Ga3B3N5As (P3m1), -1.6% isotropic strain within the (0001) plane / r²SCAN+D4 (remark: doubtful) / density of states within about 0.4 eV of the Fermi level: 0.108 states/eV per atom
MoNbAl4 (P2) / SCAN / density of states within about 0.4 eV of the Fermi level: 0.724 states/eV per atom
TaHfW2N4 (Pmm2), ordered, space group Pmm2, 67% unlike pairs / LDA / density of states within about 0.4 eV of the Fermi level: 0.238 states/eV per atom / energy relative to the Pmm2 order with 44% unlike pairs: -23.36 meV/atom
TaTi2VO8 (Pmmm), on the lattice of TaTi2NbO8 / GGA-PBEsol / density of states within about 0.4 eV of the Fermi level: 0.437 states/eV per atom / spin polarisation near the Fermi level: 60.71 % / largest spin moment on one atom: 1.340 μB
MnRuCo2Pt2Ni2 (P4/mmm), -1.2% isotropic strain within the (001) plane / r²SCAN / density of states within about 0.4 eV of the Fermi level: 0.743 states/eV per atom / spin polarisation near the Fermi level: -15.65 % / largest spin moment on one atom: 3.675 μB / energy relative to the unstrained cell: 2.909 meV/atom / mean in-plane stress, positive in tension: -3.143 GPa
MgCuO2 (Cm) / rev-vdW-DF2 / density of states within about 0.4 eV of the Fermi level: 0.418 states/eV per atom / spin polarisation near the Fermi level: -54.47 % / largest spin moment on one atom: 0.580 μB
Cu6MgO4 (P63mc) / r²SCAN (remark: doubtful) / density of states within about 0.4 eV of the Fermi level: 0.162 states/eV per atom
LaIr3 (R-3m), at 12 GPa / r²SCAN / density of states within about 0.4 eV of the Fermi level: 0.808 states/eV per atom
Nb2TiWO8 (Cm) / r²SCAN / density of states within about 0.4 eV of the Fermi level: 0.329 states/eV per atom
Pb9Si7 (Cm) / r²SCAN / density of states within about 0.4 eV of the Fermi level: 0.172 states/eV per atom
MgCuZn4O6 (P3m1), at p = 2 GPa / GGA-PBE (remark: doubtful) / density of states within about 0.4 eV of the Fermi level: 0.245 states/eV per atom / spin polarisation near the Fermi level: -30.24 %
TaTiN2 (P-6), +1.5% isotropic strain within the (0001) plane / GGA-PBEsol / density of states within about 0.4 eV of the Fermi level: 0.369 states/eV per atom / energy relative to the unstrained cell: 9.067 meV/atom / mean in-plane stress, positive in tension: 8.800 GPa